{"formula": "ordered SiS0.5TeSe0.5", "sg": "Cm, #8", "xc": "HSE12s", "remark": "doubtful: it includes the strain energy of another functional's geometry", "ΔH_mix relative to Si2SSe3 (Cm) and Si2STe3 (Cm) [meV per atom]": 6.797}